First-principles data

Within a learned potential, on slabs that it relaxed and DFT didn't, thulium silver sulfide (TmAgS2) (space group No. 109) is found to have a mean surface energy γ of the equilibrium morphology (slabs relaxed by ML force field, not by DFT) of 0.63 J m⁻², a Wulff area fraction of the main facet family from slabs relaxed with a machine-learning potential but not with DFT of 74 %, a flatness of the Wulff polyhedron based on surface slabs relaxed only with a machine-learned force field of 1, a Wulff shape elongation (MLIP-relaxed slabs, no DFT relaxation) of 1.02 and an ECS sphericity from MLFF-relaxed slabs without DFT relaxation of 0.90. Within DFT-r2SCAN, NbRuAs (space group P-62m) is found to have a mean atomic volume of 15.4 Å³ per atom. Within our DFT code (r2SCAN), GaSe:Cd (N_Cd = 10^17.2 cm⁻³, T_growth = 900 °C, anion share = 0.9) is found to have a log10 p (cm^-3) of 16.89, a common logarithm of the compensating charge per cubic centimetre of 14.3, a log10 dopant solubility [cm^-3] of 18.19 and a chemical-potential supersaturation of -0.317 eV. Cd3GeSe5 (space group No. 20) was studied in PET-MAD, where its (∂P/∂T)_V at 300 K (MLIP) equals 0.78 MPa/K. mercury molybdenum oxide (Hg3MoO6) (space group No. 5) was studied in r2SCAN+rVV10, where its formation enthalpy equals -1.07 eV per atom. Within DFT-PBE, the K-Ni-Sn compound KNi3Sn5 (space group No. 191) is found to have a mean atomic volume of 24.9 Å³ per atom. The (0001) face of calcium copper phosphide (Ca4Cu3P3) (space group No. 160) was studied in PET-MAD (on structures that it relaxed, not DFT), where its activation energy for dissociative chemisorption of N2(g) (ML potential energies and geometries) equals 1.77 eV and its MLIP activation barrier Ea for dissociation of adsorbed N2 at MLIP-optimized geometries equals 2.85 eV. Within VASP (PBE), Ag on Ag(100) at −2% strain, at 290 K and 3 ML/s is found to have a step-down barrier E_down of 0.560 eV, a log10 island density (cm^-2) of 12.74, a bare seed fraction at 1 ML of 30.7 % and a share of atoms swapped into the seed layer of 0.0 %.